Computed values

## ordered Ge0.5Si0.5O2 (space group F-43m)
SevenNet-l3i5+D3(BJ) (machine-learned potential) results
atomic volume: 19.0 A^3/atom

## MnRuPtCo (space group P4mm)
PBEsol results
remark: not the ground state
atomic volume: 12.8 A^3/atom

## ordered Hf0.5Zr0.5O2 (space group Cmmm), +2% uniaxial strain along [001]
PET-OMAD-S+D3(BJ) (machine-learned potential) results
atomic volume: 12.5 A^3/atom

## YAlN2 (space group P4/mmm)
AM05 results
atomic volume: 12.0 A^3/atom

## Fe3PdPtNi (space group P3m1)
MACE-MPA-0 (machine-learned potential) results
atomic volume: 13.3 A^3/atom

## rock-salt HfC (space group Fm-3m)
MS2 results
atomic volume: 12.4 A^3/atom

## CdMn3Te4 (space group P-3m1), at 3 GPa
PBE results
atomic volume: 23.6 A^3/atom

## B2 W0.5Mo0.5
AM05 results
atomic volume: 15.5 A^3/atom